First-principles data

Task: estimate the r²SCAN+rVV10 result for a film of lanthanum copper oxyselenide (102) [P4/nmm] on zinc selenide (100) [F-43m].
Answer: W_sep 0.807 J/m², shortest nearest-neighbor distance across the interface 1.94 Å and interfacial dipole shift -0.787 eV

Q: What does r²SCAN+rVV10 give for P4/mmm TiAl(101) on Pnma Sr3SiO(100) (remark: this method failed a lab check: work of separation)?
A: The W_sep is 1.04 J/m².

Q: What does r²SCAN+rVV10 give for a film of thallium hexachloroplatinate (111) [Fm-3m] on molybdenum diselenide (0001) [P6_3/mmc]?
A: The W_sep is 0.352 J/m², the shortest nearest-neighbor distance across the interface is 3.67 Å and the interfacial dipole shift is 0.151 eV.

Q: What does r²SCAN+rVV10 give for Fd-3m LaPt2(111) on R-3m PtCoO2(01-12), fit 2?
A: The W_sep is 2.64 J/m², the shortest nearest-neighbor distance across the interface is 2.09 Å and the ΔΦ (LaPt2 relative to PtCoO2) is -1.15 eV.

Task: estimate the r²SCAN+rVV10 result for a film of indium(101) [I4/mmm] on Bi3Se4(0001) [R-3m].
Answer: W_sep 0.461 J/m², shortest nearest-neighbor distance across the interface 3.08 Å and ΔΦ (In relative to Bi3Se4) -0.729 eV

Q: What does r²SCAN+rVV10 give for P-3m1 PtSe2(0001) on P63mc BeO(11-20) (remark: this method failed a lab check: work of separation)?
A: The W_sep is 0.348 J/m².

Q: What does r²SCAN+rVV10 give for a film of Ca2Pt3O8(0001) [R-3m] on tungsten disulfide (0001) [P6_3/mmc]?
A: The W_sep is 0.500 J/m², the shortest nearest-neighbor distance across the interface is 2.99 Å and the interfacial dipole shift is -1.09 eV.

Task: estimate the r²SCAN+rVV10 result for a film of Cu3Sn(100) [Pmmn] on Pd7Se2(100) [P2_1/c].
Answer: W_sep 2.44 J/m², shortest nearest-neighbor distance across the interface 2.55 Å and ΔΦ (Cu3Sn relative to Pd7Se2) -0.403 eV